Crystal	Space group	Case	measured	Method	Result
D022 vanadium trialuminide	I4/mmm	uniaxial strain ε = -1.6% along [110]	-	GGA-PBE	lowest optical phonon at the zone centre (negative if imaginary) 216.6 cm⁻¹
bcc molybdenum	-	applied [110]–[001] shear of +3%	unstrained Mo (bcc, Im-3m): electron–phonon coupling constant 0.41 (by McMillan's formula, from McMillan equation with mu* = 0.13)	GGA-PBEsol	electron-phonon coupling constant λ 0.432; electrons' mean free path at 300 K 12.62 nm